{"formula": "β-Si₃N₄", "case": "Ge substitutional on Si, net spin 1 μB at charge -1 and 0 μB at charge -2", "xc": "hybrid DFT (HSE06)", "remark": "one charge is never the lowest (negative U); it has rearranged away from the named sites; such values missed their lab check", "Franck–Condon relaxation energy in charge state -1 after a vertical transition from charge state -2 [eV]": 1.79, "Franck–Condon relaxation energy in charge state -2 after a vertical transition from charge state -1 [eV]": 2.68}
{"formula": "diamond cubic Si", "sg": "Fd-3m", "case": "substitutional Te, net spin 1 μB at charge +1 and 0 μB at charge 0", "xc": "hybrid DFT (HSE06)", "remark": "such values missed their lab check", "Franck–Condon relaxation energy in charge state +1 after a vertical transition from charge state 0 [eV]": 0.02, "Huang–Rhys S of the final charge state +1 after a vertical transition at the geometry of charge state 0": 0.42, "effective vibrational quantum ħΩ at charge +1 along the generalized coordinate Q between charge states +1 and 0 [meV]": 37, "Franck–Condon relaxation energy in charge state 0 after a vertical transition from charge state +1 [eV]": 0.01, "Huang–Rhys S of the final charge state 0 after a vertical transition at the geometry of charge state +1": 0.41, "effective vibrational quantum ħΩ at charge 0 along the generalized coordinate Q between charge states +1 and 0 [meV]": 35}
{"formula": "monoclinic HfO₂", "sg": "P2₁/c", "case": "Zr-vacancy pair (Zr_Hf–V_O), on the O site with 4 Hf neighbours at a mean 2.20 Å, net spin 0 μB at charge 0 and 1 μB at charge -1", "xc": "DFT (r2SCAN)", "remark": "such values missed their lab check", "Franck–Condon relaxation energy in charge state 0 after a vertical transition from charge state -1 [eV]": 0.75, "Huang–Rhys S of the final charge state 0 after a vertical transition at the geometry of charge state -1": 18, "effective vibrational quantum ħΩ at charge 0 along the generalized coordinate Q between charge states 0 and -1 [meV]": 32, "effective vibrational quantum ħΩ at charge -1 along the generalized coordinate Q between charge states 0 and -1 [meV]": 30}
{"formula": "alpha-Al2O3", "sg": "R-3c", "case": "Rh on Al's site, net spin 2 μB at charge +2 and 1 μB at charge +1", "xc": "DFT (r2SCAN)", "remark": "from an extrapolated curve; such values missed their lab check", "Franck–Condon relaxation energy in charge state +2 after a vertical transition from charge state +1 [eV]": 0.71, "Huang–Rhys S of the final charge state +2 after a vertical transition at the geometry of charge state +1": 8.5}
{"formula": "low quartz (SiO₂)", "case": "P substitutional on O, net spin 2 μB at charge +1 and 1 μB at charge 0", "xc": "DFT (r2SCAN)", "remark": "the spin is unsure; such values missed their lab check", "Franck–Condon relaxation energy in charge state +1 after a vertical transition from charge state 0 [eV]": 1.11, "Huang–Rhys S of the final charge state +1 after a vertical transition at the geometry of charge state 0": 29, "effective vibrational quantum ħΩ at charge +1 along the generalized coordinate Q between charge states +1 and 0 [meV]": 30, "Franck–Condon relaxation energy in charge state 0 after a vertical transition from charge state +1 [eV]": 1.24, "Huang–Rhys S of the final charge state 0 after a vertical transition at the geometry of charge state +1": 31, "effective vibrational quantum ħΩ at charge 0 along the generalized coordinate Q between charge states +1 and 0 [meV]": 32}
{"formula": "InGaZnO₄", "sg": "P2/m", "case": "P substitutional on O, with its cations ordered, on the O site with 2 Ga + 2 Zn neighbours at a mean 2.03 Å, net spin 1 μB at charge 0 and 0 μB at charge -1, in a metastable form at charge -1", "xc": "DFT (r2SCAN)", "remark": "one charge is never the lowest (negative U); such values missed their lab check", "Franck–Condon relaxation energy in charge state 0 after a vertical transition from charge state -1 [eV]": 0.85, "Huang–Rhys S of the final charge state 0 after a vertical transition at the geometry of charge state -1": 41, "effective vibrational quantum ħΩ at charge 0 along the generalized coordinate Q between charge states 0 and -1 [meV]": 16, "Franck–Condon relaxation energy in charge state -1 after a vertical transition from charge state 0 [eV]": 0.79, "Huang–Rhys S of the final charge state -1 after a vertical transition at the geometry of charge state 0": 37, "effective vibrational quantum ħΩ at charge -1 along the generalized coordinate Q between charge states 0 and -1 [meV]": 16}
{"formula": "4H-SiC", "sg": "P63mc", "case": "Be on C's site, on the quasi-cubic site of C, net spin 2 μB at charge 0 and 1 μB at charge -1", "xc": "HISS", "remark": "the same atoms are lower as another defect; the spin is unsure; such values missed their lab check", "Franck–Condon relaxation energy in charge state 0 after a vertical transition from charge state -1 [eV]": 0.47, "Huang–Rhys S of the final charge state 0 after a vertical transition at the geometry of charge state -1": 7.3, "effective vibrational quantum ħΩ at charge 0 along the generalized coordinate Q between charge states 0 and -1 [meV]": 58, "Franck–Condon relaxation energy in charge state -1 after a vertical transition from charge state 0 [eV]": 0.48, "Huang–Rhys S of the final charge state -1 after a vertical transition at the geometry of charge state 0": 7.2, "effective vibrational quantum ħΩ at charge -1 along the generalized coordinate Q between charge states 0 and -1 [meV]": 61}
{"formula": "hexagonal GaN", "case": "Si substitutional on N, net spin 1 μB at charge +4 and 0 μB at charge +3, in a metastable form at charge +4", "xc": "DFT (r2SCAN)", "remark": "it has rearranged away from the named sites; one charge is never the lowest (negative U); the same atoms are lower as another defect; an unsure charge correction; such values missed their lab check", "Franck–Condon relaxation energy in charge state +4 after a vertical transition from charge state +3 [eV]": 0.59, "Huang–Rhys S of the final charge state +4 after a vertical transition at the geometry of charge state +3": 21, "effective vibrational quantum ħΩ at charge +4 along the generalized coordinate Q between charge states +4 and +3 [meV]": 23, "Franck–Condon relaxation energy in charge state +3 after a vertical transition from charge state +4 [eV]": 0.62, "Huang–Rhys S of the final charge state +3 after a vertical transition at the geometry of charge state +4": 22, "effective vibrational quantum ħΩ at charge +3 along the generalized coordinate Q between charge states +4 and +3 [meV]": 23}